Calculated properties

CuTlSi2As4 (I-4); DFT-HSE06; theoretical direct band gap 0.86 eV; crystal density 5.72 g/cm^3
Zr₂PN (P6₃/mmc); DFT-r2SCAN; heat of formation -1.7 eV/atom
SrPb2As2 (P-3m1); DFT-r2SCAN; theoretical bandgap 0.1 eV
molybdenum difluoride dioxide (Cmcm); r2SCAN+rVV10; crystal density 4.37 g/cm^3; energy relative to the most stable decomposition products -30 meV atom⁻¹; energy of cohesion 5.14 eV/atom; vs measured: MoO2F2 (phase not stated): density 3.494 g/cm³ (298 K)
TaRh₃H (tantalum rhodium hydride) (Pm-3m); DFT-r2SCAN; magnetization M 0.0 μB/atom
AcAsTe (Pnma); r2SCAN+D4; V/N 31 Å^3/atom
full-Heusler SnTiRu₂; r2SCAN, at 300 K with vibrations; r2SCAN volume at 300 K including vibrational effects 15.39 Å^3/atom
Re₂BeB (rhenium beryllium boride) (P3m1); DFT-r2SCAN; V/N 11 Å^3/atom
Be7SiN6 (Cm); DFT-r2SCAN; total (electronic + ionic) dielectric constant 13
inverse spinel Zn2SnO4 (Imma); HSE06 with spin-orbit coupling where it matters; electron effective mass m* 0.27 m_0; vs measured: Zn2SnO4 (Fd-3m): electron mass 0.23 m_e
LiCaAs (lithium calcium arsenide) (P6₃/mmc); r2SCAN+rVV10; heat of formation -1.2 eV/atom
La₄O₅S (P-3m1), temperature: 300; DFT-PBEsol; largest eigenvalue of the κl tensor at 300 K (Peierls–Boltzmann equation, DFT-PBEsol) 3.22 W/m·K; lattice thermal conductivity along the least conductive direction at 300 K (BTE, PBEsol) 2.40 W/m·K; max/min anisotropy ratio of κ_lat at 300 K from Boltzmann transport calculations using the PBEsol functional 1.34; orientation-averaged κph at 300 K with all elements monoisotopic, from PBEsol Boltzmann transport 2.95 W/m·K; mean frequency-normalised phonon line width from PBEsol at 300 K 3.5 %; interband tunnelling share of κ_lat at 300 K (Boltzmann equation, PBEsol functional) 9 %